DFT results

When Pd at an Cu site in a-Cu₅₀Ta₅₀ (unweighted average over sites) is calculated with DFT (r2SCAN) (remark: not checked against measurements; a learned potential made the glass; only 2 sites gave a value; sites were chosen for an easy hop of the host's atom), the solute–vacancy binding energy for an adjacent Cu vacancy (positive = attraction) is 0.04 eV and the migration barrier into a neighboring Cu vacancy is 0.70 eV.